DFT results

## WBiSbO$_6$ in C2, No. 5, electron carriers
HSE06 + SOC results
(PF/τ)_max (300 K): 6.8 ×10¹⁰ W/(m K² s)
(PF/τ)_max (600 K): 13 ×10¹⁰ W/(m K² s)
(PF/τ)_max (900 K): 20 ×10¹⁰ W/(m K² s)

## TiP-type HfAs in P63/mmc
r2SCAN results
energy below which phonons contribute half of the electrical resistivity at 77 K: 12 meV